First-principles data

- Si vacancy with N in place of C beside it near the interface of nitrided SiO2 on the polar faces of 4H-SiC, 3.2 Å into the 4H-SiC from interface 1, the Si face, (0001), of 4H-SiC against nitrided SiO2: HISS (remark: one site in one model; includes a wider rearrangement of the stack; a broken-symmetry spin state; the same calculation in HSE06 missed its lab check) ε(+1/0) − E$_{VBM}$, 4H-SiC 0.52 eV